Calculated properties

Task: estimate the r²SCAN-D4//ωB97X-D3(BJ) result for the gas-phase reaction Al(CH3CH(CH3)O)(CH3)2 + Si(NH2)(OSiH3)3 → Al(NHSi(OSiH3)3)(CH3)2 + CH3CH(CH3)OH (second reactant: a molecular model of an amino group on oxide; surface modeled: silicon oxynitride) (remark: not checked against measurements; the pair has a much lower bound form, so the molecule may stay on the site instead; the new group bends back onto the metal, which a surface may not allow).
Answer: enthalpy change from reactants to products at 298 K 26.5 kJ/mol

Q: What does ωB97M(2)//PBE0-D3(BJ) give for the gas-phase reaction Si(OiPr)4 + H2S → Si(OiPr)3(SH) + iPrOH (remark: not checked against measurements)?
A: The reaction enthalpy change, ΔH$_{rxn}$ (298 K) is 60.2 kJ/mol.

Q: What does ωB97M-V//ωB97X-D3(BJ) give for the bimolecular gas-phase exchange MoO$_{2}$I$_{2}$ + AlH$_{3}$ → MoH(O)$_{2}$I + AlH$_{2}$I (remark: not checked against measurements)?
A: The enthalpy change from reactants to products at 298 K is -26.3 kJ/mol, the reaction free energy ΔG at 100 °C and 1 bar is -36.2 kJ/mol, the reaction free energy ΔG at 200 °C and 1 bar is -39.2 kJ/mol, the reaction free energy ΔG at 300 °C and 1 bar is -42.2 kJ/mol and the reaction free energy ΔG at 400 °C and 1 bar is -45.3 kJ/mol.

Task: estimate the CCSD(T)//PBE0-D3(BJ) result for the gas-phase reaction SiF3(OEt) → SiF3(OH) + C2H4 (remark: not checked against measurements).
Answer: reaction enthalpy change, ΔH$_{rxn}$ (298 K) 51.7 kJ/mol